DFT results

PBEsol predicts that ferruccite (NaBF4) (space group Cmcm) (remark: without LO-TO splitting) has a highest Γ-point phonon frequency of 1085 cm⁻¹.
r²SCAN gives ScZrN2 (space group P4/mmm) (-1.5% uniaxial strain along [110]) (remark: without LO-TO splitting) a highest Γ-point phonon frequency of 541 cm⁻¹.
PBEsol gives ZrSiN2O (space group Cc) (remark: without LO-TO splitting) a highest Γ-point phonon frequency of 1006 cm⁻¹.
r²SCAN gives MgZn$_2$CdTe$_4$ (space group Pm) (remark: without LO-TO splitting) a highest Γ-point phonon frequency of 260 cm⁻¹.
LDA gives hcp strontium (space group P6$_3$/mmc) (remark: without LO-TO splitting) a highest Γ-point phonon frequency of 101 cm⁻¹.
PBEsol gives ordered BaS$_{0.5}$Se$_{0.5}$ (space group R3m) (remark: without LO-TO splitting) a highest Γ-point phonon frequency of 203 cm⁻¹.
EAM (force field) predicts that Ti$_4$PtCu (space group P4/mmm) (remark: without LO-TO splitting) has a highest Γ-point phonon frequency of 268 cm⁻¹.
HSE06 gives Rb$_2$SO$_2$F$_4$ (space group I4/mmm) (remark: without LO-TO splitting) a highest Γ-point phonon frequency of 1157 cm⁻¹.